Simulation summary

Within LDA, the (010) surface of orthorhombic Au2O3 (#43) (6.4 Å thick layer) is found to have a conduction band minimum below the vacuum level of 6.75 eV.
A freestanding sheet of tetragonal BaSnF4 (#129) (N = 2 layers) was studied in rev-vdW-DF2, where its conduction band minimum below the vacuum level equals 2.32 eV.
Within LDA, a (001)-oriented slab of SrS (approximately 9 Å thick, with Ca on the outermost Sr sites) is found to have a conduction band minimum below the vacuum level of 2.93 eV.
A sheet of Mg3CdI8 was studied in revTPSS, where its conduction band minimum below the vacuum level equals 3.88 eV.